Calculated properties

Task: estimate the AK13 result for V_Zn[0] (site 6 of 6) in CdHgZn6Te8 [Cm, monoclinic] (32-atom supercell).
Answer: calculated largest energy gap near the Fermi level 1.657 eV and calculated HOMO-LUMO gap 0.000 eV

Task: estimate the PBEsol result for La2PtSn2 [C2/m, monoclinic].
Answer: θD from elastic constants 219.9 K

Q: What does EAM (force field) give for Fe2PtNi [R-3m, rhombohedral]?
A: The bulk modulus K is 159 GPa.

Q: What does SevenNet-l3i5 (machine-learned potential) give for Fe2Pt3Ni [P4/mmm, tetragonal]?
A: The mean atomic volume is 14 Å³ per atom.

Q: What does AM05 give for a neutral Ag-on-I antisite (site 2 of 2) in AgGaBr2I2 [P1] (30-atom cell, from the pure elements) (remark: doubtful: it includes the strain energy of another functional's geometry)?
A: The formation energy is 2.0 eV.

Task: estimate the PET-OMAD-S (machine-learned potential) result for Ca2AgAu3Ge2S8 [P2, monoclinic].
Answer: E_form -0.7 eV per atom

Q: What does PBEsol+U give for Mn_Cd in chalcopyrite cadmium silicon phosphide (sublattice concentration 1/10)?
A: The calculated largest energy gap near the Fermi level is 1.173 eV and the calculated HOMO-LUMO gap is 1.173 eV.
As measured, undoped CdSiP2 (chalcopyrite, I-42d) has a band gap of 2.2 eV (0 K).

Q: What does vdW-DF-cx give for Sb_S in AgCuHgSiS4 [I-4, tetragonal] (sublattice concentration 1/16) (remark: doubtful: it includes the strain energy of another functional's geometry)?
A: The energy of substitution is 2.1 eV.